Calculated properties

Task: estimate the DFT (r2SCAN) result for O interstitial in amorphous In-Ga-O (In:Ga = 1:2) (at a site where it rests at charge 0 as a peroxide ion, with O bonded to Ga at 1.91 Å, Ga at 1.94 Å, and O bonded to Ga at 1.99 Å, Ga at 2.03 Å) (remark: a learned potential made the glass; not checked against measurements, and a related check on crystals missed; a single hole may be bound too weakly; one site in one model).
Answer: effective correlation energy U -0.47 eV

Q: What does a mean-field microkinetic model on r2SCAN+rVV10//rev-vdW-DF2 (worse than guessing on published processes) give for thermal ALD, film: MoSi₂, starting surface: tetragonal MoSi₂(112), Si-terminated, pulse sequence: Mo(C₆H₆)₂, SiH₃N(CH₃)₂ (doses: 10 Pa for 2 s then 100 Pa for 10 s, with 5 s purges) (remark: this model missed its lab check; the model has no sink for the precursor's carbon, so any that stays limits growth; saturation is unsure, as dense layers rebuild the surface; self-limited growth, with solid SiC favoured)?
A: The net Mo growth per cycle (400 °C) is 1.4 atoms/nm² and the net Si growth per cycle (400 °C) is 2.8 atoms/nm².

Task: estimate the transition-state theory on optB88-vdW//r2SCAN+rVV10 result for the reaction O-H* + Ru(chd)(CO)3 → O-Ru(CO)3(chd·H)* (Ru(chd)(CO)3 = tricarbonyl(1,3-cyclohexadiene)ruthenium) on monoclinic ZrO₂(1̄11), hydroxylated (4.5 bridging OH per nm²) (1.33 nm² cell, gas at 10 Pa) (remark: r2SCAN+rVV10 missed its lab check on sticking probabilities; a lower path may exist; with estimated vibrations).
Answer: log10 of the rate constant of the reaction from the adsorbed state in s⁻¹ (250 °C) -7.4

Task: estimate the PBEsol on HSE06 geometries result for a defect pair of substitutional N and substitutional Pt in Si-I (charge 0, spin 1/2, about C1 symmetry, nucleus: Pt with 3 Si at 2.33 to 2.37 Å and 1 N at 2.48 Å, part of the defect and with the most spin) (remark: transition-metal guests' couplings missed their lab check; this charge is never the stable one; much of the isotropic part may be the PAW potential's error; the orbital term is left out, and may be large).
Answer: isotropic ¹⁹⁵Pt hyperfine coupling a -73 MHz